{"compound": "Na2MgGeO4", "space_group": "Pc", "method": "r2SCAN meta-GGA", "remark": "signs depend on the cell's orientation", "piezoelectric strain coefficient (d31) [pC/N]": 0.2, "piezoelectric strain coefficient (d32) [pC/N]": -0.6, "piezoelectric strain coefficient (d33) [pC/N]": 0.3, "piezoelectric strain coefficient (d35) [pC/N]": 6.9}
{"compound": "monoclinic CuFeV4O12", "space_group": "C2", "method": "r²SCAN+U and HSE06", "remark": "signs depend on the cell's orientation", "piezoelectric strain coefficient (d34) [pC/N]": -4.0, "piezoelectric strain coefficient (d36) [pC/N]": -0.8}
{"compound": "tetragonal SrLa2Fe2O7", "space_group": "I4mm", "method": "r²SCAN+U and HSE06", "remark": "signs depend on the cell's orientation", "piezoelectric strain coefficient (d15) [pC/N]": -11.4, "piezoelectric strain coefficient (d31) [pC/N]": 3.5, "piezoelectric strain coefficient (d33) [pC/N]": -10.8}
{"compound": "triclinic ZnIn2Te3S", "space_group": "P1", "method": "r²SCAN+rVV10 and r²SCAN", "remark": "signs depend on the cell's orientation", "piezoelectric strain coefficient (d11) [pC/N]": 1.8, "piezoelectric strain coefficient (d12) [pC/N]": -1.2, "piezoelectric strain coefficient (d13) [pC/N]": -0.7, "piezoelectric strain coefficient (d14) [pC/N]": 5.1, "piezoelectric strain coefficient (d15) [pC/N]": -0.1, "piezoelectric strain coefficient (d16) [pC/N]": 0.7}
{"compound": "GaPOSe3", "space_group": "P1", "method": "r2SCAN meta-GGA", "remark": "signs depend on the cell's orientation", "piezoelectric strain coefficient (d31) [pC/N]": 4.5, "piezoelectric strain coefficient (d32) [pC/N]": -1.4, "piezoelectric strain coefficient (d33) [pC/N]": -3.5, "piezoelectric strain coefficient (d34) [pC/N]": -2.3, "piezoelectric strain coefficient (d35) [pC/N]": 3.6, "piezoelectric strain coefficient (d36) [pC/N]": 9.1}
{"compound": "monoclinic K2LiBO3", "space_group": "C2", "method": "r2SCAN meta-GGA", "remark": "signs depend on the cell's orientation", "piezoelectric strain coefficient (d34) [pC/N]": -1.3, "piezoelectric strain coefficient (d36) [pC/N]": -4.1}
{"compound": "α-Pb3V2O8", "method": "r2SCAN meta-GGA", "remark": "signs depend on the cell's orientation", "piezoelectric strain coefficient (d34) [pC/N]": -26.4, "piezoelectric strain coefficient (d36) [pC/N]": 21.1}
{"compound": "orthorhombic HgCd2Te3", "space_group": "Cmc21", "method": "r²SCAN+rVV10 and r²SCAN", "remark": "signs depend on the cell's orientation", "piezoelectric strain coefficient (d15) [pC/N]": -7.0, "piezoelectric strain coefficient (d24) [pC/N]": -7.2, "piezoelectric strain coefficient (d31) [pC/N]": -2.3, "piezoelectric strain coefficient (d32) [pC/N]": -1.7, "piezoelectric strain coefficient (d33) [pC/N]": 2.9}
{"compound": "melilite-type Eu2MnSi2O7", "method": "PBEsol+U", "remark": "signs depend on the cell's orientation", "piezoelectric strain coefficient (d14) [pC/N]": -0.5, "piezoelectric strain coefficient (d36) [pC/N]": -3.0}
{"compound": "orthorhombic Y3RuO7", "space_group": "Amm2", "method": "r²SCAN and HSE06", "remark": "signs depend on the cell's orientation", "piezoelectric strain coefficient (d15) [pC/N]": 1.5, "piezoelectric strain coefficient (d24) [pC/N]": -1.1, "piezoelectric strain coefficient (d31) [pC/N]": 9.9, "piezoelectric strain coefficient (d32) [pC/N]": 3.1, "piezoelectric strain coefficient (d33) [pC/N]": -31.9}
{"compound": "tetragonal Zn4O3S", "space_group": "I-42m", "method": "r2SCAN meta-GGA", "remark": "signs depend on the cell's orientation", "piezoelectric strain coefficient (d14) [pC/N]": -10.7, "piezoelectric strain coefficient (d36) [pC/N]": -10.1}
{"compound": "AgCuCr2O4", "space_group": "P-6m2", "method": "r²SCAN+U and HSE06", "remark": "signs depend on the cell's orientation", "piezoelectric strain coefficient (d22) [pC/N]": 0.0}
{"compound": "triclinic PtSi3P2", "space_group": "P1", "method": "r2SCAN meta-GGA", "remark": "signs depend on the cell's orientation", "piezoelectric strain coefficient (d21) [pC/N]": 0.7, "piezoelectric strain coefficient (d22) [pC/N]": -1.4, "piezoelectric strain coefficient (d23) [pC/N]": 0.5, "piezoelectric strain coefficient (d24) [pC/N]": 0.3, "piezoelectric strain coefficient (d25) [pC/N]": -0.3, "piezoelectric strain coefficient (d26) [pC/N]": 0.9}
{"compound": "half-Heusler ZrCoSb", "method": "r2SCAN meta-GGA", "remark": "signs depend on the cell's orientation", "piezoelectric strain coefficient (d14) [pC/N]": -5.7}
{"compound": "Ca3Fe2TiO8", "space_group": "P21", "method": "r²SCAN+U and HSE06", "remark": "signs depend on the cell's orientation", "piezoelectric strain coefficient (d34) [pC/N]": 2.2, "piezoelectric strain coefficient (d36) [pC/N]": 0.1}
{"compound": "cubic ordered Ga0.75Al0.25Sb", "space_group": "P-43m", "method": "r²SCAN+rVV10 and r²SCAN", "remark": "signs depend on the cell's orientation", "piezoelectric strain coefficient (d14) [pC/N]": -4.2}
{"compound": "BaFe2O4", "space_group": "Cmc21", "method": "r²SCAN+U and HSE06", "remark": "signs depend on the cell's orientation", "piezoelectric strain coefficient (d15) [pC/N]": -0.4, "piezoelectric strain coefficient (d24) [pC/N]": 0.2, "piezoelectric strain coefficient (d31) [pC/N]": -0.3, "piezoelectric strain coefficient (d32) [pC/N]": -4.7, "piezoelectric strain coefficient (d33) [pC/N]": 8.6}
{"compound": "monoclinic LiNb3O8", "space_group": "Cm", "method": "r2SCAN meta-GGA", "remark": "signs depend on the cell's orientation", "piezoelectric strain coefficient (d11) [pC/N]": 1.1, "piezoelectric strain coefficient (d12) [pC/N]": 5.7, "piezoelectric strain coefficient (d13) [pC/N]": -7.9, "piezoelectric strain coefficient (d15) [pC/N]": 17.7, "piezoelectric strain coefficient (d24) [pC/N]": 9.2, "piezoelectric strain coefficient (d26) [pC/N]": -5.0}
{"compound": "Na4SnO3", "space_group": "Cc", "method": "r2SCAN meta-GGA", "remark": "signs depend on the cell's orientation", "piezoelectric strain coefficient (d31) [pC/N]": 0.8, "piezoelectric strain coefficient (d32) [pC/N]": -2.0, "piezoelectric strain coefficient (d33) [pC/N]": 2.8, "piezoelectric strain coefficient (d35) [pC/N]": -10.8}
{"compound": "rhombohedral SrCa2WO6", "space_group": "R3", "method": "r2SCAN meta-GGA", "remark": "signs depend on the cell's orientation", "piezoelectric strain coefficient (d11) [pC/N]": -0.1, "piezoelectric strain coefficient (d14) [pC/N]": 3.8, "piezoelectric strain coefficient (d15) [pC/N]": -11.9, "piezoelectric strain coefficient (d22) [pC/N]": -1.9, "piezoelectric strain coefficient (d31) [pC/N]": 0.4, "piezoelectric strain coefficient (d33) [pC/N]": -6.0}
{"compound": "cubic CsClO4", "space_group": "F-43m", "method": "r2SCAN meta-GGA", "remark": "signs depend on the cell's orientation", "piezoelectric strain coefficient (d14) [pC/N]": 6.9}
{"compound": "cubic PtSnTe", "space_group": "P213", "method": "r2SCAN meta-GGA", "remark": "signs depend on the cell's orientation", "piezoelectric strain coefficient (d14) [pC/N]": 1.7}
{"compound": "monoclinic CaLaMnNbO6", "space_group": "Pc", "method": "r²SCAN+U and HSE06", "remark": "signs depend on the cell's orientation", "piezoelectric strain coefficient (d31) [pC/N]": -1.0, "piezoelectric strain coefficient (d32) [pC/N]": 2.4, "piezoelectric strain coefficient (d33) [pC/N]": -2.5, "piezoelectric strain coefficient (d35) [pC/N]": 4.9}
{"compound": "InAl2N3", "space_group": "Cc", "method": "r2SCAN meta-GGA", "remark": "signs depend on the cell's orientation", "piezoelectric strain coefficient (d31) [pC/N]": 1.1, "piezoelectric strain coefficient (d32) [pC/N]": 1.1, "piezoelectric strain coefficient (d33) [pC/N]": -2.3, "piezoelectric strain coefficient (d35) [pC/N]": -0.4}